Simulation summary

ordered CdS₀.₅Te₀.₅ in No. 31, 1.5 GPa by MS1 → computed minimum vertical band gap 0.768 eV
α′-digallium trisulfide in No. 9, uniaxial strain ∥ [010]: -1% by DFT-PBEsol → lowest zone-center optical phonon frequency (negative if imaginary) 67.29 cm^-1
OsO2 in Pa-3 by DFT-HSE06 → computed E_g 0.00 eV
K₄GaI₅ in No. 79 by DFT-r2SCAN → E_form -1.54 eV atom⁻¹